Ca5Ge3 on a Ge(100) substrate by r²SCAN with HSE06 band edges -> electron barrier 0.377 eV, hole barrier 0.276 eV
Im-3m Na(100) on R-3m KNdTe2(10-14) by r²SCAN+rVV10 with HSE06 band edges (remark: this method failed a lab check: a barrier's change between two metals on one substrate; 4f levels left out) -> electron barrier 0.109 eV, hole barrier 1.48 eV
YScO3(100) with an Al(110) overlayer, fit 2 by r²SCAN+rVV10 with HSE06 band edges (remark: this method failed a lab check: a barrier's change between two metals on one substrate) -> electron barrier 2.08 eV, hole barrier 4.22 eV
ZrN on a ZnSe(001) substrate by r²SCAN with HSE06 band edges (remark: this method failed a lab check: a barrier's change between two contacts on one III–V crystal; this method failed a lab check: a barrier's change between two nitrides or other such compounds on Si or Ge) -> electron barrier 0.690 eV, hole barrier 1.60 eV
CsAuCl3(112) with an Al(111) overlayer by r²SCAN+rVV10 with HSE06 band edges (remark: this method failed a lab check: a barrier's change between two metals on one substrate) -> electron barrier -0.000940 eV, hole barrier 0.840 eV
Ag2BaSnS4(001) with a β-W(100) overlayer by r²SCAN+rVV10 with HSE06 band edges (remark: this method failed a lab check: a barrier's change between two metals on one substrate) -> electron barrier 0.829 eV, hole barrier 0.492 eV
trigonal La2O3(0001) with a Ta2C(0001) overlayer by r²SCAN+rVV10 with HSE06 band edges (remark: this method failed a lab check: a barrier's change between two metals on one substrate) -> electron barrier 0.734 eV, hole barrier 4.54 eV
Ba3As2O8(0001) with a NbP(101) overlayer by r²SCAN+rVV10 with HSE06 band edges (remark: this method failed a lab check: a barrier's change between two metals on one substrate) -> electron barrier 4.03 eV, hole barrier 2.24 eV
Cr3Si on CdS(000-1) by r²SCAN with HSE06 band edges (remark: this method failed a lab check: a barrier's change between two contacts on one III–V crystal; this method failed a lab check: a barrier's change between two nitrides or other such compounds on Si or Ge) -> electron barrier 0.0745 eV, hole barrier 2.09 eV
Sr2PdO3(001) with an Al(110) overlayer by r²SCAN+rVV10 with HSE06 band edges (remark: this method failed a lab check: a barrier's change between two metals on one substrate) -> electron barrier 0.350 eV, hole barrier 1.68 eV
SrN2O6(100) with a ScSe(100) overlayer by r²SCAN+rVV10 with HSE06 band edges (remark: this method failed a lab check: a barrier's change between two metals on one substrate) -> electron barrier 0.725 eV, hole barrier 5.06 eV
Pm-3n Nb3Te(100) on I-42d AgAlS2(101) by r²SCAN+rVV10 with HSE06 band edges (remark: this method failed a lab check: a barrier's change between two metals on one substrate) -> electron barrier 1.39 eV, hole barrier 1.80 eV
Ar(100) with a Mo5Si3(110) overlayer by r²SCAN+rVV10 with HSE06 band edges (remark: this method failed a lab check: a barrier's change between two metals on one substrate) -> electron barrier 3.05 eV, hole barrier 7.37 eV
BAs(111)B with a PtTe(0001) overlayer by r²SCAN+rVV10 with HSE06 band edges (remark: this method failed a lab check: a barrier's change between two metals on one substrate) -> electron barrier 1.27 eV, hole barrier 0.483 eV
Fm-3m Pt(100) on Pnnm RuP2(101) by r²SCAN+rVV10 with HSE06 band edges (remark: this method failed a lab check: a barrier's change between two metals on one substrate) -> electron barrier 0.635 eV, hole barrier 0.411 eV
TiO2(100) [P42/mnm] with a PtSn(10-11) overlayer by r²SCAN+rVV10 with HSE06 band edges (remark: this method failed a lab check: a barrier's change between two metals on one substrate) -> electron barrier 0.466 eV, hole barrier 2.91 eV
TiAl(101) in contact with YAlO3(100) (orthorhombic perovskite structure) by r²SCAN+rVV10 with HSE06 band edges -> electron barrier 2.67 eV
CaMgC2O6(10-14) with a TiAl3(101) overlayer by r²SCAN+rVV10 with HSE06 band edges (remark: this method failed a lab check: a barrier's change between two metals on one substrate) -> electron barrier 2.37 eV, hole barrier 4.83 eV
TiSi on an In2AsP(110) substrate by r²SCAN with HSE06 band edges (remark: this method failed a lab check: a barrier's change between two contacts on one III–V crystal; this method failed a lab check: a barrier's change between two nitrides or other such compounds on Si or Ge) -> electron barrier -0.0683 eV, hole barrier 0.819 eV
LaYO3(110) with a Ti5Al2C3(0001) overlayer by r²SCAN+rVV10 with HSE06 band edges (remark: this method failed a lab check: a barrier's change between two metals on one substrate) -> electron barrier 1.78 eV, hole barrier 4.57 eV
P-6m2 WN(10-12) on I4/mmm SrO2(001) by r²SCAN+rVV10 with HSE06 band edges (remark: this method failed a lab check: a barrier's change between two metals on one substrate) -> electron barrier 3.51 eV, hole barrier 1.19 eV
P63/mmc Ti3Al(10-10) on Fm-3m KCl(100) by r²SCAN+rVV10 with HSE06 band edges (remark: this method failed a lab check: a barrier's change between two metals on one substrate) -> electron barrier 0.587 eV, hole barrier 6.01 eV
Ag3AsS3(11-20) with a TiRu(100) overlayer by r²SCAN+rVV10 with HSE06 band edges (remark: this method failed a lab check: a barrier's change between two metals on one substrate) -> electron barrier 1.47 eV, hole barrier 0.309 eV
Co(0001) in contact with Y2Si2O7(110) (thortveitite structure) by r²SCAN+rVV10 with HSE06 band edges -> electron barrier 2.50 eV
SiGe(110) with a Ta2GaC(0001) overlayer by r²SCAN+rVV10 with HSE06 band edges (remark: this method failed a lab check: a barrier's change between two metals on one substrate) -> electron barrier 0.571 eV, hole barrier 0.437 eV
Tm on ZnS(001) by r²SCAN with HSE06 band edges (remark: this method failed a lab check: a barrier's change between two contacts on one III–V crystal; this method failed a lab check: a barrier's change between two nitrides or other such compounds on Si or Ge; 4f levels left out) -> electron barrier 0.932 eV, hole barrier 2.43 eV
Ru on a CdTe(110) substrate by r²SCAN with HSE06 band edges (remark: this method failed a lab check: a barrier's change between two contacts on one III–V crystal; this method failed a lab check: a barrier's change between two nitrides or other such compounds on Si or Ge) -> electron barrier -0.0255 eV, hole barrier 1.27 eV
CsH(100) with a Mo(100) overlayer by r²SCAN+rVV10 with HSE06 band edges (remark: this method failed a lab check: a barrier's change between two metals on one substrate) -> electron barrier 0.185 eV, hole barrier 3.04 eV
CdO(100) with an Os(0001) overlayer by r²SCAN+rVV10 with HSE06 band edges (remark: this method failed a lab check: a barrier's change between two metals on one substrate) -> electron barrier -1.07 eV, hole barrier 1.95 eV
Cs2S(001) with a ZrIr3(100) overlayer by r²SCAN+rVV10 with HSE06 band edges (remark: this method failed a lab check: a barrier's change between two metals on one substrate) -> electron barrier 1.29 eV, hole barrier 1.93 eV
Bi4Ge3O12(100) with a ZrSiSe(001) overlayer by r²SCAN+rVV10 with HSE06 band edges (remark: this method failed a lab check: a barrier's change between two metals on one substrate) -> electron barrier 1.37 eV, hole barrier 3.21 eV
monolayer InSe on TaC(100) by r²SCAN+rVV10 with HSE06 band edges (remark: this method failed a lab check: a barrier's change between two contacts, against spectra) -> electron barrier 0.00359 eV, hole barrier 2.41 eV